DFT results

| formula | symmetry | theory | net magnetic moment μ [μB per atom] |
|---|---|---|---|
| ScHf2In2N2 | R-3m | r2SCAN | 0.00 |